Task: estimate the MS2 result for tetragonal CsCaBN2 (I-4m2).
Answer: computed smallest direct gap 0.763 eV

Q: What does HSE give for triclinic Na2YLiI5Br (P1)?
A: The computed smallest direct gap is 4.559 eV.

Q: What does r²SCAN give for tetragonal Pb5SSe2Te2 (I4mm)?
A: The computed smallest direct gap is 0.799 eV.

Q: What does ωB97X give for tetragonal SrPbS2 (P4/mmm)?
A: The computed smallest direct gap is 5.304 eV.